DFT results

With HSE06, we obtain for Os incorporated on the Ge sublattice (Os_Ge) in rutile GeO₂ [No. 136] (charge +1, spin 3/2, about D2h symmetry, nucleus: Os with 6 O at 1.93 to 1.94 Å, part of the defect and with the most spin) (remark: the ground state is unsure) an atomic spin population (Voronoi partitioning) of 2.064 electrons, a net s-electron spin within the atom's projector augmented-wave sphere of 0.121 electrons, an integrated p spin density inside the atomic PAW sphere of 0.016 electrons, a d-orbital spin population in the atom's PAW sphere of 2.099 electrons and a f-projected spin magnetization within the atom's PAW sphere of -0.023 electrons.
With RPBE//rev-vdW-DF2, we obtain for CH₂CHCH₂-precovered Rh(211) (2.8 CH₂CHCH₂ per nm²) with adsorbed NH₂NH (surface cell area 1.07 nm²) (remark: the same calculation in rev-vdW-DF2 missed its lab check on clean surfaces; the layer rearranges into a higher form than its reference, and a lower one may exist) a formation energy w.r.t. NH₃(g) + H₂(g) of 2.12 eV and an adsorption energy difference from the bare surface (positive if weaker) of 0.82 eV.
With r2SCAN, we obtain for Pd2Si [P-62m] (Fe2P-type structure, in tension along [0001], other stresses relaxed) (remark: past the first instability in r2SCAN) a transverse strain perpendicular to the loading direction and to [21̄1̄0] at 42.5% tensile strain of -8.2 %, a transverse strain perpendicular to the loading direction and to [21̄1̄0] at 45% tensile strain of -8.4 %, a transverse strain perpendicular to the loading direction and to [21̄1̄0] at 47.5% tensile strain of -8.5 % and a transverse strain perpendicular to the loading direction and to [21̄1̄0] at 50% tensile strain of -8.7 %.
Calculations on one Ne atom on free-standing graphene with a trivacancy with HSE06-D3(BJ) on r2SCAN+rVV10 geometries (remark: r2SCAN+rVV10 missed its lab check on the few such cases measured) yield an adsorption energy E_ads in the physisorbed state (negative when bound) of -0.032 eV.
With r2SCAN + transition-state theory, we obtain for H_i in low-density a-InGaZnO₄ (ρ = 4.75 g/cm³) (sample-averaged) (remark: a learned potential made the glass; the activation energy is too high, to judge by measurements) a log10 diffusion coefficient (cm²/s) of the defect with charge +1 at T = 100 °C of -19.6, a log10 diffusion coefficient (cm²/s) of the defect with charge +1 at T = 200 °C of -15.8, a log10 diffusion coefficient (cm²/s) of the defect with charge +1 at T = 300 °C of -13.4 and a log10 diffusion coefficient (cm²/s) of the defect with charge +1 at T = 400 °C of -11.6.
Calculations on GaAlAs2 (P-4m2) with Zn on 3.12% of the Al sites (3.4×10²⁰ cm⁻³) (ordered alloy, periodic array of neutral dopants, at the undoped r2SCAN lattice, no spin-orbit coupling) with TASK on r2SCAN geometries (remark: not checked against measurements) yield a hole Fermi energy E_v − E_F of the undoped host at equal hole density in the rigid-band approximation of 0.126 eV and a density of states at the Fermi energy for a rigid-band model of the pristine host with equal hole density of 4.5e+21 per eV per cm³.
With r2SCAN, we obtain for the complex formed by the P vacancy and C incorporated on the P sublattice (V_P–C_P) in InP (charge 0, atom: In with 1 C at 2.18 Å and 2 P at 2.55 to 2.56 Å, 2.2 Å from the defect) a QTAIM atomic charge of In in the ground state of 0.82 e and a change in In Bader charge relative to the perfect crystal of 0.00 e.
With HSE06 on r2SCAN geometries, we obtain for an O atom (neighbours Zn at 1.94 Å (which has 4 O), Zn at 2.03 Å (5 O), In at 2.11 Å (5 O), Zn at 2.11 Å (3 O); 2.76 Å from the defect) at interstitial H (charge -1; as H on metal; nearest metals Zn at 1.6 Å, Zn at 1.9 Å, In at 2.2 Å, Zn at 3.0 Å and In at 3.4 Å) in In-Zn-O in the amorphous phase (In:Zn at. ratio 1:2) (remark: such values missed their lab check; a learned potential made the glass; usually not the lowest form at this charge; the sign means little, as η is near 1) a ¹⁷O quadrupolar coupling constant C_Q of -2.88 MHz and an electric-field-gradient (EFG) asymmetry η of 0.89.
With RPBE-D3//r2SCAN+rVV10, we obtain for Hf(NMe2)4 adsorbed on fluorinated anatase TiO2(101), with 5.2 terminal F and 5.2 bridging F per nm² (non-dissociative adsorption, θ = 0.86 nm⁻²) (remark: not checked against measurements; the gap nearly closes, so it's sensitive to the cell and method; at best metastable, as a reacted form is lower in r2SCAN+rVV10) an E_ads (negative for stable adsorption) of -1.75 eV.
With ωB97M-V//ωB97X-D3(BJ), we obtain for the gas-phase dissociative ionization e⁻ + ZrPh(OMe)3 → ZrPh(OMe)2 + OCH3⁺ (rearranged) + 2 e⁻ (remark: not checked against measurements) a thermodynamic threshold (T = 0 K) of 12.21 eV.
Calculations on an O atom (neighbours Ga at 1.86 Å (which has 4 O), Ga at 1.90 Å (5 O), In at 2.14 Å (6 O)) in amorphous InGaZnO_x (In/Ga/Zn molar ratio 2/2/1) (quenched structure 6, no defects, broadening of 1 eV, energy axis shifted so the ZnO peak matches experiment) with LAK with a full core hole on r2SCAN geometries (remark: not checked against measurements; a learned potential made the glass) yield an oxygen K-edge photoabsorption cross section at peak 1 of 3 of 1.06 Mb, an O K-edge absorption cross section at the 2nd of 3 peaks of 0.82 Mb and an O K-edge XAS peak height (absolute cross section, 3rd of 3 peaks) of 0.39 Mb.
Calculations on W incorporated on the Ga sublattice (W_Ga) in GaAs (minimum-energy configuration at every charge state) with HSE06 (remark: the spin is unsure; a charge isn't stable at this strain) yield a CTL (0/-1) referenced to the valence band edge, cell volume changed hydrostatically by +1.5% of 1.333 eV, a charge transition level ε(0/-1) relative to the VBM at +2% biaxial strain in the (001) plane, most favorable defect orientation of 1.219 eV, a (0/-1) charge transition level above the VBM at -1% strain under uniaxial stress along [110], most favorable defect orientation of 1.279 eV and a (0/-1) charge transition level above the VBM at +1% strain under uniaxial stress along [110], most favorable defect orientation of 1.303 eV.
With DD-PBE0 on HSE06 geometries, we obtain for Pt incorporated on the Si sublattice (Pt_Si) in 3C-SiC [No. 216] (3C polytype, charge -1, spin 3/2, about Td symmetry, nucleus: Si with 4 C at 1.85 to 1.90 Å, 3.1 Å from the atom with the most spin, mean of 12 alike) an atomic spin population (Voronoi partitioning) of 0.032 electrons.
With TASK on r2SCAN geometries, we obtain for orthorhombic MgZnO₂ (Pmc2₁) doped with Cl at 1.56% of the O sites, i.e. 6.6×10²⁰ Cl per cm³ (ordered alloy, periodic array of neutral dopants, site beside 2 Mg and 2 Zn, at the undoped r2SCAN lattice, site symmetry m, no spin-orbit coupling) (remark: not checked against measurements) a calculated band gap E_g of the undoped host of 3.782 eV.
With harmonic transition-state theory on rev-vdW-DF2, we obtain for the reaction AlCl3* → AlCl2* + Cl* on Al-terminated RuAl(100) precovered with 2.5 Me-amd per nm² (1.61 nm² cell, Me-amd: N,N'-dimethylacetamidinate) (remark: this method missed its lab check on clean surfaces' barriers; the layer rearranges into a higher form than its reference, and a lower one may exist; the barrier may be too high, as the path starts above the reactants' lowest state; the saddle has no imaginary mode on a rigid slab; may be too fast, as any rise to the separated fragments isn't counted) a log10 of the forward rate coefficient in s⁻¹ at 200 °C of 7.3, a log10 of the forward rate coefficient in s⁻¹ at 300 °C of 8.2 and a log10 of the forward rate coefficient in s⁻¹ at 400 °C of 8.8.
With rev-vdW-DF2, we obtain for the Ni(CO)₃ adsorbate on Ni(111) (remark: this method missed its lab check; some starts fell apart, so it may be short-lived) a formation energy relative to Ni(s), CH₄(g), H₂O(g) and H₂(g) of 3.51 eV.
With HISS, we obtain for the complex formed by the N vacancy and Be incorporated on the Ga sublattice (V_N–Be_Ga) in GaN (total magnetic moment 1 μB for q = +1 and 0 μB for q = 0) (remark: one charge is never the lowest (negative U)) a configuration coordinate displacement ΔQ for the +1/0 transition of 3.69 amu^½ Å and a ΔR_max between charge states +1 and 0 of 0.24 angstrom.
With r2SCAN+rVV10, we obtain for a perovskite SrTiO₃/SrHfO₃ (110) superlattice (2/2 periodicity in cation planes, stress-free cell of Pc symmetry) (remark: not checked against measurements) an average length of the bonds to strontium of 2.713 angstrom, a shortest Sr–X bond (X = any bonded atom) of 2.491 angstrom, a Sr-site ECoN of 9.5, a maximum displacement d_max of Sr from its ideal site of 0.24 angstrom, an average length of the bonds to titanium of 1.948 angstrom and a shortest Ti–X bond (X = any bonded atom) of 1.845 angstrom.
With PBEsol, we obtain for aluminum substituted on an Mo site at the coincidence interface of tetragonal MoSi₂(110) with O-terminated low (α) quartz SiO₂(0001) (one solute per 1.59 nm² of interface, lattice-matched at 9:7 surface cells with a 19° twist, mismatch strain of 4.4% and 4% taken up by SiO₂) (remark: the same calculation in r2SCAN missed its lab check; an idealized interface, with no sites tried inside the SiO2; the partner has distorted; the conductor would break within itself first; the fracture surfaces are metastable; the bare oxygen-rich face may have a lower form) a ΔW_sep per solute atom (Rice-Wang), solute on the MoSi₂ fracture surface, negative for embrittlement of -0.58 eV.
With rev-vdW-DF2, we obtain for Al(acac)(CH3) adsorbed on Al/Cu-terminated η2-CuAl(001) (axes b < c < a) (acac: acetylacetonate) a closest Al(ads)–Cu(surf) contact of 2.40 angstrom, a shortest bond from adsorbate Al to surface Al of 2.86 angstrom, a closest O(ads)–Al(surf) contact of 1.88 angstrom, a closest C(ads)–Al(surf) contact of 2.11 angstrom, an aluminum–carbon bond length in the adsorbate of 1.96 angstrom and a longest C-C bond length in the adsorbate of 1.52 angstrom.
Calculations on HI adsorbed on Mo(110) precovered with 5.3 I per nm² (1.12 nm² cell) with RPBE//rev-vdW-DF2 (remark: the same calculation in rev-vdW-DF2 missed its lab check on clean surfaces; an adsorbed state may be short-lived) yield an adsorption energy difference from the bare surface (positive if weaker) of 0.57 eV.
With HSE06 on r2SCAN geometries, we obtain for 4H-SiC:Be (P63mc, [Be] = 1.3×10²¹ cm⁻³, 2.78% of Si sites) (periodic supercell, dopant charge state q = 0, h site next to 4 C, undoped r2SCAN cell parameters, site point group 3m, SOC not included) (remark: not checked against measurements; another form is close in energy, and other methods may prefer it; unreliable, as the coarse k-mesh may polarize the carriers falsely; its carriers are neither clearly free nor bound) an energy of the minority-spin conduction band edge relative to the majority-spin edge of 0.005 eV.
Calculations on an initially clean TiO₂-ended tetragonal SrTiO₃(001) slab in which 2.5 O nm⁻² have each been replaced by 2 Cl (1.21 nm² surface cell) with HSE06//r2SCAN+rVV10 yield an E_v of the slab's upper half relative to E_vac of -8.59 eV and an E_LUMO − E_vac for the upper half of the slab of -5.20 eV.
With HISS, we obtain for oxygen vacancy near the HfSiO₄/Si(001) interface (2.7 Å into the amorphous HfSiO4 from interface 1, the upper (001) face of Si against HfSiO4, at a site bonded to 2 Hf + 1 Si, Fermi level at the VBM of Si, against O2 molecules) (remark: one site in one model; not checked against measurements) a formation energy (q = 0) of 6.83 eV.